Simulation summary

Formula, Case, Theory, Remark, Result
an adatom of Al on free-standing monolayer 2H-MoS2, -, r²SCAN+rVV10, -, charge state with the lowest formation energy at midgap E_F 1 e
splitting of chemisorbed AlBrCl₂ into adsorbed AlBrCl and a chlorine adatom on Al-terminated Al₃Ta(110), -, harmonic transition-state theory on rev-vdW-DF2, this method missed its lab check on barriers, "log10(k_1/s⁻¹), forward step, T = 200 °C 7.7; log10(k_1/s⁻¹), forward step, T = 300 °C 8.7; log10(k_1/s⁻¹), forward step, T = 400 °C 9.3; 300 °C reverse rate constant per site at unit coverages, log10(k/s⁻¹) 12.0; common logarithm of the reaction probability per molecule striking the surface from the gas at 300 °C 0.0"
the intermediate in the aqueous cleavage of the Si-Si bond of SiH(SiH3)2-SiH3 (a cluster model of silicon) by HF with H3O⁺, "3 further explicit waters, etchant at 1 mol/L, its parts already together, associative path; at this point: adduct", B3LYP-D4/C-PCM, -, interatomic distance r(Si-Si) for the bond to the departing group 2.516 Å; Si–F bond distance (new bond) 1.784 Å; angle between the newly bound group and the leaving group at the reaction center 173 degrees
amorphous indium gallium zinc oxide with an atomic ratio of In:Ga:Zn = 3:1:2, "Zn atom (bonded to 5 O; 3.56 Å from the defect) at an O vacancy (charge 0; the missing O was bonded to 2 In, 1 Ga and 1 Zn; nearest metals Ga at 1.5 Å, In at 1.9 Å, Zn at 2.0 Å, In at 2.6 Å and Ga at 3.0 Å)", DFT (r2SCAN), "such values missed their lab check; a learned potential made the glass; the sign means little, as η is near 1", zinc-67 quadrupolar coupling C_Q 12.8 MHz; electric field gradient asymmetry parameter 0.94